gaseous Fe(CO)3(NMe3)⁺ (quartet, cation of: tricarbonyl(trimethylamine)iron) was studied in ωB97X-D3(BJ) (remark: a ground state's spin is unsure), where its ZPE equals 3.984 eV.
the reaction CF3CHF(g) + e⁻ → CF3CF⁻(g) + H(g) (parent molecule: 1,2,2,2-tetrafluoroethyl radical) was studied in CCSD(T)//ωB97X-D3(BJ) (remark: not checked against measurements), where its minimum energy thermochemically required for the reaction at 0 K equals 2.28 eV.
Within DFT (r2SCAN), a B–Te defect pair (BSi–TeSi) in diamond cubic silicon (charge +1, C3v symmetry, local vibrational mode: the only one, 2-fold degenerate) is found to have a fraction of the mode's kinetic energy localized on the defect's B atom of 0.79, a fraction of the mode's kinetic energy on a Si atom 2.08 Å from the defect's B atom (largest fraction among 3 such atoms) of 0.07, a 2nd highest kinetic energy distribution (KED) fraction among the 3 silicon atoms 2.08 Å from the defect's boron of 0.07 and a fraction of the mode's kinetic energy on a Si atom 2.08 Å from the defect's B atom (3rd largest fraction among 3 such atoms) of 0.06.
a free pair of neutral nitrogen and rhodium atoms (lowest-lying state found, measured from the free-atom dissociation limit) was studied in scalar-relativistic Hartree-Fock (remark: not checked against measurements), where its V(r = 1 Å) equals 33.00 eV, its V(r = 1.1 Å) equals 18.69 eV, its V(r = 1.2 Å) equals 10.63 eV, its V(r = 1.3 Å) equals 6.064 eV, its V(r = 1.4 Å) equals 3.727 eV and its V(r = 1.5 Å) equals 2.634 eV.
Within r2SCAN-D4//ωB97X-D3(BJ), the gas-phase oxidative addition of CH4 to Pt(CH3)2 to form PtH(CH3)3 (remark: the same calculation in ωB97M-V missed its lab check on transition metals' reaction enthalpies; a species has a lower, rearranged form) is found to have an enthalpy of reaction at 298 K of 77.8 kJ mol⁻¹.
Within DFT (r2SCAN), an extra Mo atom in amorphous silicon oxycarbide with 9% C and no H (charge +1, mean over cells) (remark: the glass is a bond-switching model) is found to have a Q_Bader(Mo) at the saddle point of the migration path of 1.05 e, a total magnetic moment at the transition state of migration of 3 μ_B, a dNN(Mo) at the migration transition state of 2.10 angstrom and an elastic strain energy of the glass network at the migration transition state of 2.21 eV.
Within LAK on r2SCAN geometries, an O atom (bonded to 2 Ga and 1 Zn at 1.79 to 2.05 Å) in amorphous InGaZnO_x (In/Ga/Zn molar ratio 1/3/2) (defect-free, melt-quenched sample 1) (remark: such values missed their lab check; a learned potential made the glass; the sign means little, as η is near 1) is found to have a ¹⁷O quadrupole coupling C_Q (eQV_zz/h) of -5.03 MHz.
The reaction La* + 3 Cl* + CH3COOH(g) → La vacancy + LaCl2(CH3COO)(g) + HCl(g) at a top La atom (originally bonded to 8 Cl) on LaCl3(10-10) (1.96 nm² surface cell) was studied in r2SCAN+rVV10 (remark: this method missed its lab check on which materials etch), where its ΔE_overall per atom removed equals 4.63 eV.
Within ωB97M(2)//ωB97M-V, the gas-phase reaction cyclo[CH(CH2CH3)CH2CH2CH2CH2CH2] → cyclo[C(CH2CH3)CH2CH2CH2CH2CH] + H2 (remark: the same calculation in ωB97M-V missed its lab check on main-group barriers) is found to have a one-step enthalpy of activation, 298 K of 449.9 kJ mol⁻¹.
fluorine transfer from adsorbed Al(CH3CH(CH2)CH3)F to the Al-terminated Al3Ti(110) surface leaving adsorbed Al(CH3CH(CH2)CH3) was studied in r2SCAN+rVV10//rev-vdW-DF2 (remark: this method puts whole depositions too far uphill), where its ΔEr (each adsorbed species calculated separately) equals 0.47 eV.
An N atom (bonded to H, C and N, and to Ti of the surface) of intact adsorbed benzotriazole on bare (001) surface of C54-TiSi2 (coverage = 0.64/nm2) was studied in r2SCAN on r2SCAN+rVV10 geometries (remark: the thin slab distorts; the surface is metastable, as it has a lower form), where its ground-state partial charge on N from Bader analysis equals -0.95 e, its atoms-in-molecules (AIM) charge on N with the core vacancy present and its charge counted equals -1.01 e and its Bader electrons gained by the adsorbate upon core-hole creation (overestimates the charge transfer) equals 0.60.
the gas-phase reaction CoCp(CO)2 + Si(CH3)(OSiH3)3 → Co(CH3)(CO)2 + Si(OSiH3)3(cyclo[CHCHCHCHCH]) (second reactant: a molecular model of a methyl; surface modeled: a low-k organosilicate) was studied in PBE0-D3(BJ)//ωB97X-D3(BJ) (remark: not checked against measurements), where its singlet TS enthalpy at 298 K with respect to the isolated reactants (step 2 of 2) equals 252.1 kJ mol⁻¹.
Within PBE0-D3(BJ) on r2SCAN+rVV10 geometries, the reaction Si-C + NH3 → Si-NH2 + H-C of one molecule with one Si-C bond in non-crystalline silicon oxycarbide containing 9 atom % C but no H (simulation cell Si42C10O64) (mean from a sample of 3 typical bonds) (remark: barely checked against measurements; the glass is a bond-switching model; probably about 0.2 eV too low, to judge by coupled cluster on molecules) is found to have a saddle-point energy (isolated molecule + pristine glass taken as zero) of 3.18 eV.
The reaction N-H* + MoO2Cl2 → N-MoO2Cl* + HCl at a full inhibitor layer of pinacolborane (bound by HBpin + H* → BC6H12O2* + H2; 1.7 per nm²), less one molecule per cell, on amorphous Si3N4 with 4.3 NH2 and 4.3 NH per nm² (1.16 nm² cell) was studied in r2SCAN+rVV10 (remark: one patch of a glass that a learned potential made; the slab has a lower form), where its reacting Mo···N separation at the transition state equals 1.97 angstrom, its reacting N···H separation at the transition state equals 1.51 angstrom, its reacting Mo···Cl separation at the transition state equals 3.46 angstrom and its reacting H···Cl separation at the transition state equals 1.43 angstrom.
the gas-phase dissociative electron attachment e⁻ + SiF4(PMe3) → SiF3(PMe3)⁻ (as loosely held pieces) + F was studied in PBE0-D3(BJ)//ωB97X-D3(BJ) (remark: not checked against measurements), where its minimum energy thermochemically required for the reaction at 0 K equals 4.40 eV.
Within DD-RSH-CAM, Ag on Al's site in CuAu-ordered GaAlAs2 in P-4m2 (an ordered alloy) (remark: may be too deep) is found to have a PL band width W(300 K) for electron capture by the -1 state of 0.21 eV.
cleavage of hydrogen from surface-bound CH2CH, with CH2C and H both staying adsorbed, on CoSi2(111) terminated by silicon was studied in rev-vdW-DF2 (remark: not checked against measurements), where its ΔEr (each adsorbed species calculated separately) equals 0.71 eV.
Within rev-vdW-DF2, CO2 on the (0001) surface of ruthenium (remark: this method missed its lab check on binding energies) is found to have a ΔG_ads (harmonic approximation, 200 °C, 10 Pa) of 0.64 eV, a ΔG_ads (harmonic approximation, 300 °C, 10 Pa) of 0.88 eV and a ΔG_ads (harmonic approximation, 400 °C, 10 Pa) of 1.12 eV.
Within RPBE//PBE0-D3(BJ), the gas-phase reaction WOCl4 → WCl4 + O (remark: not checked against measurements) is found to have a reaction enthalpy at 298 K of 607.0 kJ mol⁻¹.
the gas-phase dissociative ionization e⁻ + RuMeCl3 → RuMeCl2 + Cl⁺ + 2 e⁻ was studied in CCSD(T)//ωB97X-D3(BJ) (remark: not checked against measurements; some of this molecule's thresholds have a large triples correction; a ground state's spin is unsure), where its minimum energy thermochemically required for the reaction at 0 K equals 15.39 eV.
Within PBEsol on rescaled r2SCAN geometries, an isolated [100] nanowire with a diameter of 1.58 nm, made of PtAl in P213 (modeled as a periodic Al33Pt33 cell of 66 atoms) (remark: this method missed its lab check on elements' work functions) is found to have a Φ of 4.62 eV.
Within r2SCAN+rVV10, an isolated slab with 5 metal-atom layers built from bulk ferroelectric Pca21 ZrO2 in the (111) orientation (c-axis polarization, 1 HCl added to each side of the slab, in-plane cell area 46 Å²) (remark: not checked against measurements; it may have no barrier to the lower form; sensitive to the arrangement of H; only metastable; the k-mesh can miss a band edge) is found to have an Eea relative to the bulk conduction-band edge (positively polarised face) of 2.05 eV and a χ (bulk CBM, P⁻ surface) of 4.56 eV.
Within LAK, a Ru vacancy in a stack of amorphous SiO2 between Ru(0001) electrodes with 1.1 more O per nm² (4.2 Å inside the electrode from interface 1, at a site bonded to 12 Ru, 10.5×10¹³ per cm²) (remark: one site in one model; far spins add noise; not checked against measurements) is found to have a formation energy at the electrode's Fermi level (against hcp Ru) of 2.34 eV.
Within ωB97X-D3(BJ), the reactant complex of the gas-phase ligand exchange Cu(dmap)2 + SiH2Cl2 → Cu(dmap)Cl + SiH2ClOCH(CH2N(CH3)2)(CH3) (doublet; dmap: 1-dimethylamino-2-propoxide) is found to have a d(Si–O) for the bond formed by the reaction of 1.88 angstrom and a Mayer bond order (MBO) of the Si–O bond created during the reaction of 0.59.